Computed values

| Crystal | Space group | Case | Theory | Mean nearest-neighbor separation [angstrom] | Thickness between the outermost atoms [angstrom] | avg. interlayer spacing [angstrom] |
|---|---|---|---|---|---|---|
| In2SeS | P6_3mc, no. 186 | sheet, 2 monolayers | PBE+D3(BJ) | 2.598 | 13.53 | 8.254 |